formula, symmetry, case, method, remark, result
4H-SiC, P63mc, "Ag on Si's site, on the 2b site with 4 C neighbours at a mean 1.89 Å", r²SCAN, this charge state isn't settled, d_NN(Ag–C) at q = +2 2.12 Å; off-center displacement of Ag (charge state +2) 0.02 Å; d_NN(Ag–C) at q = +1 2.12 Å; off-center displacement of Ag (charge state +1) 0.01 Å
C, Fd-3m, Ag on C's site, DD-RSH-CAM, -, d_NN(Ag–C) at q = -1 1.88 Å; off-center displacement of Ag (charge state -1) 0.08 Å; d_NN(Ag–C) at q = -2 1.89 Å; off-center displacement of Ag (charge state -2) 0.05 Å